r²SCAN+rVV10 run on a free-standing (111) film of 5 cation layers cut from cubic P-43m ZrO2, at -6% biaxial strain, bare, held to its symmetry (remark: the same calculation in HSE06 missed its lab check; keeps its phase only while its symmetry is held; the k-mesh can miss a band edge) finished: ionization energy (IE) from the bulk VBM at the face with positive polarization charge = 7.60 eV, E_vac − E_VBM(bulk) at the negative polar surface = 7.78 eV
transition-state theory on optB88-vdW//r²SCAN+rVV10 run on pristine TiN(100), bis(ethylbenzene)molybdenum adsorbed on a full inhibitor layer of butanal (bound by butanal → C4H7O* + ½ H2; 5.6 per nm²), surface cell area 1.78 nm² (remark: not checked against measurements; its electronic state is in doubt; with estimated vibrations) finished: Arrhenius activation energy of molecular desorption at 250 °C = 0.82 eV, log10 of the molecular desorption rate constant in s⁻¹ at 150 °C = 8.6, log10 of the molecular desorption rate constant in s⁻¹ at 250 °C = 10.5, log10 of the molecular desorption rate constant in s⁻¹ at 350 °C = 11.8
r2SCAN meta-GGA run on 4H-SiC (P63mc) with P on 0.781% of the C sites (3.8×10²⁰ cm⁻³), periodic array of neutral dopants, site beside 4 Si (quasi-cubic), at the undoped r2SCAN lattice, site symmetry 3m, no spin-orbit coupling (remark: not checked against measurements; another form is close in energy, and other methods may prefer it) finished: Fermi energy referenced to the CBM (RBA, dopant-free host, same electron density) = 0.212 eV, density of states at the Fermi energy for a rigid-band model of the pristine host with equal electron density = 4e+21 per eV per cm³
a collision-limit estimate on ωB97M(2)//PBE0-D3(BJ) run on the gas-phase reaction HfCl3(Me-amd) → HfCl3 + Me-amd, Me-amd: N,N'-dimethylacetamidinato (remark: not checked against measurements) finished: maximum possible log10 k∞ at 200 °C, k∞ in s⁻¹ = -36.8, maximum possible log10 k∞ at 300 °C, k∞ in s⁻¹ = -27.1, maximum possible log10 k∞ at 400 °C, k∞ in s⁻¹ = -20.3
GGA-PBEsol run on CoMo₂B₂ (Immm), crystal structure from r²SCAN, cell edges a, b, c in order of increasing length finished: mean Fermi velocity vF = 3.70 ×10⁵ m/s
r²SCAN on HSE06 geometries run on Si₂N₂O (Cmc2₁), O–H defect pair (O(N)–Hᵢ), charge +1, spin 1/2, about C1 symmetry, nucleus: O with 2 Si at 1.60 to 1.65 Å, 2.34 Å from the atom with the most spin (remark: this charge is never the stable one; in a test radical the isotropic part was over 25% off the all-electron value) finished: isotropic hyperfine parameter a for ¹⁷O = -31.1 MHz, ¹⁷O dipolar hyperfine coupling T (A∥ = a_iso + 2T) = -5.99 MHz
HSE06 + transition-state theory with r²SCAN prefactors run on interstitial hydrogen in amorphous indium gallium zinc oxide (In:Ga:Zn = 4:1:1), independent structural model 4 with 174 atoms (remark: a learned potential made the glass; the activation energy is too high, to judge by measurements) finished: log D (base 10, D in cm²/s) for the +1 charge state at 100 °C = -19.6, log D (base 10, D in cm²/s) for the +1 charge state at 200 °C = -15.6, log D (base 10, D in cm²/s) for the +1 charge state at 300 °C = -13.0, log D (base 10, D in cm²/s) for the +1 charge state at 400 °C = -11.2
PBEsol on r²SCAN+rVV10 geometries run on perovskite SrZrO3 with 2 Ba for Sr in 8 formula units, one quasi-random cell, stress-free, space group P21/m, pseudocubic axes a ≤ b ≤ c (remark: this method missed its lab check) finished: ε∞,aa = 4.72, high-frequency dielectric constant along b = 4.73, ε^∞_cc = 4.77